DFT results

When a P-on-N substitution (P_N) (site 3 of 3) in Ti5NbC3N3 (#156) (1-in-12 replacement) is calculated with BEEF-vdW, the DOS within ~0.4 eV of E_F is 0.355 states/eV per atom.
When Pd2Pt6In intermetallic (#44) is calculated with DFT-PBEsol, the V/N is 15.3 Å^3/atom.
When the (010) surface of lead tin sulfide PbSnS2 (#12) (t_film = 6.2 Å) is calculated with HISS, the EA is 3.57 eV.
We ran MS-B86bl on a neutral vacancy on the Pt sublattice (V_Pt) (site 2 of 4) in calcium magnesium platinum phosphide Ca2MgPt7P3 (#119) (26-atom supercell, referenced to the pure elements) (remark: doubtful: it includes the strain energy of another functional's geometry) and found that its defect formation enthalpy ΔH_f is 1.41 eV.
When a neutral interstitial F atom (F_i) in Ga5AlAs3Sb3 (#8) (36-atom supercell, referenced to the pure elements) is calculated with DFT (LDA) (remark: doubtful: it includes the strain energy of another functional's geometry), the defect formation enthalpy ΔH_f is -3.07 eV.
We ran HSE12 on a Sb-on-S substitution (Sb_S) in a sheet of SnSSe (1-in-12 replacement) (remark: doubtful) and found that its EA is 5.34 eV.
We ran HSE12s on MgTi2Pt2 intermetallic (#127) and found that its computed VBM–CBM gap is 0.00 eV.
We ran DFT-r2SCAN on the (110) surface of MgSc2Co intermetallic (#123) (t_film = 8.8 Å) and found that its DOS within ~0.2 eV of E_F is 0.454 states/eV per atom, its spin polarisation of the electronic states near the Fermi level is 24.62 % and its largest on-site spin moment is 1.195 μ_B.
We ran DFT-r2SCAN on the (11-20) surface of Ba4IrCuZn2 (P-6m2) (6.6 Å film) and found that its specific surface energy is 0.54 J m-2.
We ran PET-OMat-S (machine-learned potential) on Sc6NiZn5 intermetallic (#65) and found that its bulk modulus B_0 is 78 GPa.
We ran DFT-r2SCAN on the (100) surface of Zn2Sn2GeO8 (#12) (t_film = 10.4 Å) and found that its EA is 5.13 eV.
When the (110) surface of ordered MgSe0.5Te0.5 (#122) (t_film = 13.1 Å) is calculated with MS-B86bl, the ionization potential (IP) is 5.98 eV.
We ran DFT-r2SCAN on a neutral C-on-Si antisite (site 1 of 2) in MoSi2C3 (P63mc) (48-atom cell) and found that its DOS within ~0.4 eV of E_F is 0.291 states/eV per atom.
When a neutral vacancy on the Bi sublattice (V_Bi) (site 1 of 4) in CaLa2Bi9 intermetallic (#123) (24-atom supercell, referenced to the pure elements) is calculated with DFT-PBEsol, the defect formation enthalpy ΔH_f is 0.55 eV.
We ran DFT-r2SCAN on a Pd-on-Ni substitution (Pd_Ni) (6-fold site) in nickel gold selenide Ni2AuSe3 (#164) (1-in-12 replacement) and found that its a is 7.088 Å, its c is 5.000 Å, its average distance from the impurity site to the 6 nearest atoms is 2.551 Å and its ΔV_atom/V_atom is 1.158 %.
When neutral antisite Nb on the Fe sublattice (Nb_Fe) in niobium iron phosphide Nb4FeP (#124) (24-atom supercell, referenced to the pure elements) is calculated with DFT-r2SCAN, the defect formation enthalpy ΔH_f is 2.16 eV.
We ran r2SCAN+SOC on the vanadium tungsten silicide VW2Si6 (#139) and found that its DOS within ~0.2 eV of E_F is 0.256 states/eV per atom.
When the (11-20) surface of CdInSbS (#160) (t_film = 6.6 Å) is calculated with HSEsol (remark: doubtful: it includes the strain energy of another functional's geometry), the specific surface energy is 0.40 J m-2.
We ran DFT-r2SCAN on the (11-20) surface of C40 niobium disilicide (t_film = 6.4 Å) and found that its specific surface energy is 2.11 J m-2.
When the (11-20) surface of zirconium nitride Zr3N2 (#160) (t_film = 9.6 Å) is calculated with DFT (LDA), the DOS within ~0.2 eV of E_F is 0.809 states/eV per atom.
When a Re-on-Ti substitution (Re_Ti) in LiNbO3-type zinc metatitanate (#161) (1-in-8 replacement) is calculated with DFT-PBEsol, the substitution energy E_sub is 5.98 eV.
We ran DFT-PBEsol on the (10-10) surface of cobalt platinum fluoride CoPtF6 (#148) (t_film = 5.8 Å) and found that its largest on-site spin moment is 2.801 μ_B.
We ran HSE12 on a Ba-on-Sr substitution (Ba_Sr) in strontium calcium platinum silicide Sr2CaPt7Si2 (#12) (1-in-6 replacement) and found that its DOS within ~0.4 eV of E_F is 0.263 states/eV per atom.
When a Ti-on-Y substitution (Ti_Y) in lanthanum yttrium oxide LaYO2 (#166) (1-in-7 replacement) is calculated with HSE12 (remark: doubtful: the moment doesn't fit the electron count, so bands are partly filled on this k-mesh), the computed E_gap (HOMO-LUMO) is 0.000 eV, the M_tot per cell is 1.5 μ_B and the largest on-site spin moment is 1.136 μ_B.
We ran DFT-HSE06 on a neutral O vacancy (2-fold site) in a sheet of CuSO4 (24-atom cell) (remark: doubtful) and found that its ionization potential (IP) is 8.68 eV.
We ran sX-LDA on ordered In0.75Al0.25P0.5As0.5 (#156) and found that its computed widest band gap in the vicinity of the Fermi level is 0.727 eV and its computed E_gap (HOMO-LUMO) is 0.727 eV.
We ran DFT-PBEsol on a Ca-on-Ba substitution (Ca_Ba) in BaZnGa intermetallic (#194) (1-in-8 replacement) and found that its DOS within ~0.4 eV of E_F is 0.836 states/eV per atom.
We ran DFT-r2SCAN on the (11-20) surface of IrCo2AgAl4 intermetallic (#166) (t_film = 4.2 Å) and found that its DOS within ~0.2 eV of E_F is 0.738 states/eV per atom.
We ran DFT-HSE06 on ZrSn3O8 (I-42m) and found that its computed VBM–CBM gap is 3.57 eV.
We ran DFT (LDA) on the (101) surface of Sc2HfIr3 (P4/mmm) (11.9 Å film) (remark: doubtful: it includes the strain energy of another functional's geometry) and found that its specific surface energy is 2.72 J m-2.
When SrMg5Y4 intermetallic (#123) is calculated with optB86b-vdW, the DOS within ~0.4 eV of E_F is 1.031 states/eV per atom.
When Heusler TmAg2In is calculated with DFT-HSE06, the DOS within ~0.2 eV of E_F is 2.094 states/eV per atom, the spin polarisation of the electronic states near the Fermi level is -84.92 % and the largest on-site spin moment is 1.637 μ_B.